Simulation summary

r²SCAN gives wurtzite boron phosphide (-1.2% [0001] uniaxial strain) a lowest zone-center optical phonon frequency (negative if imaginary) of 220.7 cm-1, an average ε∞ of 8.661, a mean long-wavelength refractive index of 2.943 and a refractive index difference ne − no of 0.063. Experimentally, unstrained BP (zinc-blende, F-43m) has an electronic permittivity of 8.2. Experimentally, unstrained BP (zincblende, F-43m) has a refractive index of 3.1 (300 K).
GGA-PBEsol gives Ta2Ru2RhCo3 (space group C2/m) a B0 of 284 GPa.
HSE06 gives HfTaNbAu (space group I4/mmm) a vL (polycrystal) of 4.132 km/s, an aggregate shear-wave velocity VS of 2.005 km/s and a θD^el of 253.2 K.
GGA-PBEsol predicts that IrCuAl2 (space group Fm-3m) has an electron-phonon resistivity at 300 K of 13 uOhm cm.
LDA gives berndtite (tin disulfide) (space group P-3m1) (at 4.5 GPa) a computed lowest direct band-gap energy E_dir of 1.311 eV. When SnS2 (CdI2 type (C6), P-3m1) at ambient pressure is measured, the smallest direct gap is 2.88 eV (direct transition, optical absorption).
GGA-PBEsol gives Ga2Al2P3Sb (space group Cm) (remark: doubtful) a conduction-band effective mass of 0.17 m_e.
LDA gives RbNaBr2 (space group P4/nmm) a formation energy per atom of -1.9 eV per atom.
GGA-PBEsol predicts that GaAl2PAs2 (space group Imm2) has a cell volume per atom of 22 A^3/atom.
LC-ωPBE gives In3GaAs4 (space group P-4m2) (+0.75% (110) biaxial strain) a cell volume per atom of 26 A^3/atom.
GGA-PBEsol predicts that barium triselenide (BaSe3) (space group P-42_1m) (in the BaTe3 lattice) has a lowest zone-center optical phonon frequency (negative if imaginary) of 30.05 cm-1.
GGA-PBEsol predicts that Cd2ZnS2Te (space group P3m1) has an elastic stiffness constant C44 of 15.64 GPa, a ν_VRH of 0.355, a vL (polycrystal) of 3.876 km/s, an aggregate shear-wave velocity VS of 1.837 km/s and a θD^el of 208.2 K.
r2SCAN+D4 gives Ag2Zn2AlGaSe6 (space group P1) a reciprocal of the direction-averaged inverse hole effective mass of 0.886 m_e.